DFT results

r2SCAN run on Al2 Cr1 Fe2 Re3 (No. 69) finished: formation energy per atom = 0.1 eV per atom
PBEsol run on Au1 Ba2 Sb1 (No. 38) finished: formation energy per atom = -0.9 eV per atom
AM05 run on Hf1 N1 Ta2 (No. 129) (remark: doubtful: it includes the strain energy of another functional's geometry) finished: formation energy per atom = -0.9 eV per atom
rSCAN run on monoclinic zirconium dioxide (No. 14) (remark: doubtful: it includes the strain energy of another functional's geometry) finished: formation energy per atom = -3.8 eV per atom [observed: formation enthalpy = -1080 kJ/mol (monoclinic, 298 K)]